Simulation summary

At the LDA level, RbCuMnS2 in I-4m2, tetragonal shows a calculated bandgap energy of 0.27 eV. According to HSE06, MoNi5 in Cmmm, orthorhombic has a calculated bandgap energy of 0.00 eV. At the HSE06 level, a Nb2V2C3(001) slab in C2/m, monoclinic (thickness t = 10.0 Å) shows a calculated bandgap energy of 0.00 eV. At the GGA-PBEsol level, a ScCu3Ga2(10-10) slab in P63/mmc, hexagonal (thickness t = 10.7 Å) shows a calculated bandgap energy of 0.00 eV. At the HISS level, the (001) surface of ScAu8Ga2 in C2/m (6.5 Å film) shows a calculated bandgap energy of 0.00 eV. At the r²SCAN level, AgAl3P2Te2 in P-4m2 shows a calculated bandgap energy of 0.87 eV. At the MS0 level, a two-dimensional crystal of ordered LaSe0.5S0.5Te2 in Amm2, orthorhombic (layer count 1) shows a calculated bandgap energy of 0.00 eV. According to GGA-PBEsol, a TlCdSbCl6(11-20) slab in P312, trigonal (thickness t = 6.8 Å) has a calculated bandgap energy of 3.48 eV. According to r²SCAN, V4CoRh5Pt2 in C2/m, monoclinic has a calculated bandgap energy of 0.00 eV. According to GGA-PBEsol, LiCa4Sc3 in Cmmm has a calculated bandgap energy of 0.00 eV. According to HSE06, the (11-20) surface of BaCuBi in P-6m2 (11.6 Å film) has a calculated bandgap energy of 0.48 eV. At the r2SCAN-L level, TaMoSi2C4 in P3m1, trigonal shows a calculated bandgap energy of 0.00 eV. According to GGA-PBEsol, La2BiTe in R-3m, rhombohedral has a calculated bandgap energy of 0.00 eV. At the HISS level, a (100) film of SrIr2Si2 (about 8 Å thick (on the ordered crystal's own axes), with Ru for the outermost Ir) shows a calculated bandgap energy of 0.00 eV. In the lab, GeS (orthorhombic, Pnma) shows a band gap of 1.65 eV (direct). According to EV93, GeS in P3m1, trigonal has a calculated bandgap energy of 0.64 eV. At the optB86b-vdW level, a two-dimensional crystal of TaPt2SSe5 in Cm, monoclinic (2-layer slab) shows a calculated bandgap energy of 0.00 eV.